1. CuPt2Sc (111) surface (space group P4/mmm): RPA, on RPBE's structures ΔE_H* (RPA) -0.59 eV
2. AuPd6V (001) surface (space group P4/mmm): RPA, on RPBE's structures ΔE_H* (RPA) -0.32 eV, RPA adsorption energy of CO -0.91 eV, RPA adsorption energy of H relative to that of CO 0.59 eV
3. orthorhombic palladium monogermanide (011) surface, sites: 1: RPA, on RPBE's structures ΔE_H* (RPA) -0.15 eV
4. monoclinic copper germanium sulphide (010) surface, sites: 1: RPA, on RPBE's structures ΔE_H* (RPA) -0.02 eV
5. Pd4La3P4 (001) surface (space group Immm), sites: 1: RPA, on RPBE's structures ΔE_H* (RPA) -0.53 eV
6. tetragonal yttrium disilicide (112) surface, sites: 1: RPA, on RPBE's structures ΔE_H* (RPA) -0.03 eV
7. Ir3MoTi4 (001) surface (space group I4/mmm), sites: 1: RPA, on RPBE's structures ΔE_H* (RPA) -0.60 eV
8. Pt2Au (space group P-3m1), (0001) surface, sites: 1: RPA, on RPBE's structures ΔE_H* (RPA) -0.48 eV
9. RhScSb (110) surface (space group F-43m), sites: 1: RPA, on RPBE's structures ΔE_H* (RPA) -0.49 eV
10. Ti2CN (10-14) surface (space group R-3m), sites: 1: RPA, on RPBE's structures ΔE_H* (RPA) 0.20 eV
11. ZnCu2Ni (111) surface (space group P4/mmm), sites: 1: RPA, on RPBE's structures (remark: relaxed again to a volume 8% larger than its try's) ΔE_H* (RPA) -0.59 eV
12. iron monoaluminide (101) surface (space group P4/mmm), sites: 1: RPA, on RPBE's structures ΔE_H* (RPA) -0.33 eV
13. β1-ZnNi (101) surface: RPA, on RPBE's structures ΔE_H* (RPA) -0.55 eV, RPA adsorption energy of CO -1.23 eV, RPA adsorption energy of H relative to that of CO 0.69 eV
14. Ruddlesden-Popper bilayer calcium ruthenate (100) surface, sites: 1: RPA, on RPBE's structures ΔE_H* (RPA) -0.41 eV
15. AlIrZr (100) surface (space group Amm2), sites: 1: RPA, on RPBE's structures ΔE_H* (RPA) -0.64 eV
16. CdPd6Ta (001) surface (space group P4/mmm): RPA, on RPBE's structures ΔE_H* (RPA) -0.26 eV, RPA adsorption energy of CO -0.88 eV, RPA adsorption energy of H relative to that of CO 0.62 eV